DFT results

We ran r2SCAN+rVV10 on C28H16Cu2F8N2O10 [P-1] and found that its field gradient Vzz (N) is -5.21 ×10²¹ V/m², its field gradient's asymmetry (N) is 0.05, its quadrupole coupling size (N) is 2.57 MHz, its highest NQR line (N) is 1.96 MHz, its field gradient Vzz (Cu) is -9.58 ×10²¹ V/m² and its field gradient's asymmetry (Cu) is 0.04.
We ran r2SCAN on the Ti-Au-Ga-Al compound TiAuGaAl [Pmmm] (remark: metallic, and in good metals electrons carry most of the heat) and found that its bulk over shear modulus is 2.15, its longitudinal sound speed is 4.92 km/s, its transverse sound speed is 2.64 km/s, its mean sound speed is 2.95 km/s, its Debye temperature is 350 K and its minimum lattice thermal conductivity is 0.90 W/(m K).
We ran r2SCAN on the titanium palladium phosphide TiPdP [P-62m] and found that its field gradient Vzz (Ti) is -2.53 ×10²¹ V/m², its field gradient's asymmetry (Ti) is 0.46, its quadrupole coupling size (Ti) is 15.1 MHz and its highest NQR line (Ti) is 3.17 MHz.
We ran r2SCAN+rVV10 on the potassium lead niobium sulfide K3Pb2NbS6 [C2/m] and found that its electron density of states mass is 8.9 m_e, its effective density of conduction states at 300 K is 6.6e+20 per cm³, its distance to the next conduction band is 0.00 eV, its hole mass is 0.35 m_e, its hole density of states mass is 2.3 m_e and its effective density of valence states at 300 K is 9e+19 per cm³.